According to r²SCAN+rVV10, Ca3MgNi2 in C2/m has an imaginary dielectric function ε2 (interband only) at 3 eV of 6.5 and an imaginary dielectric function ε2 (interband only) at 5 eV of 2.5.

According to r²SCAN+rVV10, CaIn2Sb in I-4m2 has a number of 5p electrons per antimony atom in filled states of 3.6 and a Sb 5p-band center vs. EF (occupied states) of -2.60 eV.

At the DFT (r2SCAN) level, WCrPt6 in P4/mmm shows a wavelength of the reflectance dip of 600 nm and a reflectivity at the bottom of the spectral dip of 59 %.

At the r²SCAN+rVV10 level, ErYCBr2 in P3m1 shows a formation energy from the elements of -1.6 eV per atom.